With DFT (r2SCAN), we obtain for Ge on Si's site next to interstitial H in diamond cubic Si in Fd-3m (charge +1, nearly C3v symmetry, local vibrational mode: the only one, an asymmetric Si-H-Ge stretch) (remark: the structure may be metastable in r2SCAN; rough, as the stretch pulls hard on its neighbours) a wave number within the harmonic approximation of 2115 cm⁻¹, a vibrational wavenumber in the harmonic approximation using a cell with 64 sites and a single k point of 2119 cm⁻¹ and an ω$_{harm}$ (defect H → D) of 1504 cm⁻¹.

Calculations on the band of the bend of OH bonded to two Hf (the higher in wavenumber of 2 such; 2 modes per cell) at the reacting site before the step O-H* + HfCl4 → O-HfCl3* + HCl on hydroxylated monoclinic HfO2(-111), with 2.3 terminal OH and 2.3 bridging OH per nm² (1.3 nm² cell) with r²SCAN+rVV10 (remark: such values missed their lab check in r2SCAN+rVV10) yield an intensity-weighted ⟨ν̃_harm⟩ of 1083 cm⁻¹ and a harmonic frequency with H replaced by D of 786 cm⁻¹.

With PBEsol at r²SCAN's lattice, we obtain for C on Al's site in α-Al2O3 in R-3c (charge +3, C1 but nearly C3 symmetry, local vibrational mode: the 3rd highest of 3, mostly of atoms other than the defect's C) (remark: its lab check passed, but had no case like this) a wave number within the harmonic approximation of 1034 cm⁻¹.

With r²SCAN+rVV10, we obtain for the band of the antisymmetric Hf-O stretch of O bonded to C and Hf (one mode per cell) at the reacting site after the step O-H* + Hf(OMe)4 → O-Hf(OMe)3* + MeOH on SiO$_{2}$(101) (α-cristobalite, 4.9 single silanols/nm²) (1.6 nm² surface cell) (remark: such values missed their lab check in r2SCAN+rVV10; the product may have lower forms; less sure, as it couples to atoms that were held) a wave number (harmonic) of 467 cm⁻¹ and a harmonic frequency with H replaced by D of 447 cm⁻¹.

With PBEsol at r²SCAN's lattice, we obtain for Al substituting for Ga neighboring a F interstitial defect in GaN (charge +1, Cs symmetry, local vibrational mode: the 2nd highest of 7) (remark: may lie within the host's longitudinal optical band) a wave number within the harmonic approximation of 751 cm⁻¹.

With ωB97X-D3(BJ), we obtain for gaseous AsO2Cl⁻ (doublet, anion of: chlorodioxoarsenic) a harmonic vibrational frequency of mode 1 of 6 (ascending order) of 191 cm⁻¹, a harmonic vibrational frequency of mode 2 of 6 (ascending order) of 222 cm⁻¹, a harmonic vibrational frequency of mode 3 of 6 (ascending order) of 306 cm⁻¹, a harmonic vibrational frequency of mode 4 of 6 (ascending order) of 324 cm⁻¹, a harmonic vibrational frequency of mode 5 of 6 (ascending order) of 887 cm⁻¹ and a harmonic vibrational frequency of mode 6 of 6 (ascending order) of 911 cm⁻¹.

Calculations on gaseous ZrCl(OH) (name: chloro(hydroxo)zirconium) with ωB97X-D3(BJ) (remark: a ground state's spin is unsure) yield a harmonic vibrational frequency of mode 1 of 6 (ascending order) of 67 cm⁻¹, a harmonic vibrational frequency of mode 2 of 6 (ascending order) of 376 cm⁻¹, a harmonic vibrational frequency of mode 3 of 6 (ascending order) of 411 cm⁻¹, a harmonic vibrational frequency of mode 4 of 6 (ascending order) of 429 cm⁻¹, a harmonic vibrational frequency of mode 5 of 6 (ascending order) of 696 cm⁻¹ and a harmonic vibrational frequency of mode 6 of 6 (ascending order) of 3984 cm⁻¹.

Calculations on Be on Ga's site next to interstitial H in β-Ga2O3 in C2/m (charge +1, at a 4-fold site of Ga, C1 symmetry, local vibrational mode: the 3rd highest of 3, mainly a stretch of O-Be) with DFT (r2SCAN) (remark: its lab check passed, but had no case like this; a nearby empty level may soften the modes too much; may lie within the host's longitudinal optical band) yield a wave number within the harmonic approximation of 825 cm⁻¹.

Calculations on N substituting for O neighboring a H interstitial defect in InGaZnO$_{4}$ in P2/m (Ga and Zn ordered in rows, charge 0, Cs symmetry, local vibrational mode: the 3rd highest of 3, a bend or wag of H across its bond to N) with PBEsol at r²SCAN's lattice yield a wave number within the harmonic approximation of 882 cm⁻¹.

Calculations on the band of the rock of CH2 bonded to C and S (mixed with the rock of CH3 bonded to C; one mode per cell) at the reacting site after the step EtSH → SEt* + H* (EtSH dissociates at a bond to H) on clean Ru(0001) surface (1.0 nm² surface cell) with rev-vdW-DF2 (remark: such values missed their lab check in r2SCAN+rVV10; the product may have lower forms) yield a wave number (harmonic) of 739 cm⁻¹.

Calculations on Mo on In's site next to interstitial O in bixbyite In2O3 in Ia-3 (charge +3, C1 symmetry, local vibrational mode: the only one found about its light atoms, mainly a stretch of O-O) with DFT (r2SCAN) (remark: its lab check passed, but had no case like this; the defect has a further local mode, which wasn't calculated) yield a wave number within the harmonic approximation of 934 cm⁻¹, a ¹⁸O-labelled mode wavenumber in the harmonic approximation (label replacing the ¹⁶O of the defect) of 909 cm⁻¹ and a localized-mode frequency in the harmonic approximation with an O at 1.45 Å from the defect's O labeled as ¹⁸O rather than ¹⁶O of 908 cm⁻¹.

With RPBE at r²SCAN's lattice, we obtain for As substituting for Te neighboring a H interstitial defect in CdTe (charge 0, C3v symmetry, local vibrational mode: the 3rd highest of 3, mostly of atoms other than the defect's H, 2-fold degenerate) a vibrational wavenumber in the harmonic approximation using a cell with 64 sites and a single k point of 200 cm⁻¹.

Calculations on C substituting for Si in beta-Si$_{3}$N$_{4}$ in P6$_{3}$/m (charge +1, Cs symmetry, local vibrational mode: the highest of 2, mainly a stretch of N-C) with RPBE at r²SCAN's lattice yield a wave number within the harmonic approximation of 1262 cm⁻¹.

With ωB97X-D3(BJ), we obtain for gaseous VOF2 (name: difluorooxovanadium) a harmonic vibrational frequency of mode 1 of 6 (ascending order) of 58 cm⁻¹, a harmonic vibrational frequency of mode 2 of 6 (ascending order) of 197 cm⁻¹, a harmonic vibrational frequency of mode 3 of 6 (ascending order) of 284 cm⁻¹, a harmonic vibrational frequency of mode 4 of 6 (ascending order) of 679 cm⁻¹, a harmonic vibrational frequency of mode 5 of 6 (ascending order) of 790 cm⁻¹ and a harmonic vibrational frequency of mode 6 of 6 (ascending order) of 1157 cm⁻¹.

With ωB97X-D3(BJ), we obtain for gaseous HfClBr⁻ (doublet, anion of: bromochlorohafnium) a harmonic vibrational frequency of mode 1 of 4 (ascending order) of 39 cm⁻¹, a harmonic vibrational frequency of mode 2 of 4 (ascending order) of 40 cm⁻¹, a harmonic vibrational frequency of mode 3 of 4 (ascending order) of 212 cm⁻¹ and a harmonic vibrational frequency of mode 4 of 4 (ascending order) of 319 cm⁻¹.

With DFT (PBEsol), we obtain for the band of the antisymmetric Zn-F stretch of F bonded to two Zn (mixed with the skeletal bend at Zn bonded to two F and two O; skeletal bend at Zn bonded to four F and O; the higher in wavenumber of 2 such; 8 modes per cell) on fluorinated wurtzite ZnO(10-10), with 11.9 F per nm² (1.3 nm² surface cell) (remark: such values missed their lab check in r2SCAN+rVV10) an intensity-weighted ⟨ν̃_harm⟩ of 402 cm⁻¹.

With DFT (r2SCAN), we obtain for a H interstitial defect in BN in F$\bar{4}$3m (charge -1, C3v symmetry, local vibrational mode: the highest of 2, mainly a stretch of B-H) (remark: rough, as the stretch pulls hard on its neighbours) a wave number within the harmonic approximation of 2635 cm⁻¹, an ω$_{harm}$ (defect H → D) of 1906 cm⁻¹ and a harmonic wavenumber ω for ¹⁰B labeling of a single ¹¹B site located 1.18 Å from the defect H atom of 2639 cm⁻¹.

With DFT (PBEsol), we obtain for the band of the antisymmetric deformation of CH3 bonded to Si (6 modes per cell) at the reacting site after the step O-H* + SiMe3(NMe2) → O-SiMe3* + HNMe2 on 4H-SiC(0001) passivated with one OH group per surface silicon (1.0 nm² surface cell) (remark: an idealized termination; the product may have lower forms) an intensity-weighted ⟨ν̃_harm⟩ of 1392 cm⁻¹.

Calculations on the band of the Mo-Cl stretch of Cl bonded to Mo (one mode per cell) at the reacting site after the step N-H* + MoO2Cl2 → N-MoO2Cl* + HCl on AlN(10-10), with one NH2 on each top Al and one H on each top N (0.9 nm² cell) with r²SCAN+rVV10 (remark: the product may have lower forms; less sure, as it couples to atoms that were held) yield a wave number (harmonic) of 313 cm⁻¹ and a harmonic frequency with H replaced by D of 312 cm⁻¹.

With r²SCAN+rVV10, we obtain for the band of the bend of GeH bonded to three Ge (the lower in wavenumber of 2 such; one mode per cell) at the reacting site after the step O-H* + Hf(NMe2)4 → O-Hf(NMe2)3* + HNMe2 on Ge(100)-(2×1) surface made up of H–Ge–Ge–OH dimers with all OH groups on one side of the row (1.3 nm² surface cell) (remark: the product may have lower forms) a wave number (harmonic) of 537 cm⁻¹ and a harmonic frequency with H replaced by D of 383 cm⁻¹.

With ωB97X-D3(BJ), we obtain for gaseous IO2⁺ (singlet, cation of: iodine dioxide) a harmonic vibrational frequency of mode 1 of 3 (ascending order) of 284 cm⁻¹, a harmonic vibrational frequency of mode 2 of 3 (ascending order) of 719 cm⁻¹ and a harmonic vibrational frequency of mode 3 of 3 (ascending order) of 816 cm⁻¹.

With RPBE at r²SCAN's lattice, we obtain for interstitial C in monoclinic ZrO2 in P21/c (charge +2, C1 symmetry, local vibrational mode: the 3rd highest of 3) (remark: its lab check passed, but had no case like this; may lie within the host's longitudinal optical band) a wave number within the harmonic approximation of 818 cm⁻¹.

With rev-vdW-DF2, we obtain for the band of the Ge-H stretch of GeH bonded to three Si (one mode per cell) at the reacting site after the step Si-H* + MoO2Cl2 → Si-MoO2Cl* + HCl on H-terminated Si$_{0.5}$Ge$_{0.5}$(100)-(2×1) (one H per dimer atom) (1.2 nm² surface cell) (remark: one random arrangement of the alloy; the product may have lower forms) a wave number (harmonic) of 2005 cm⁻¹.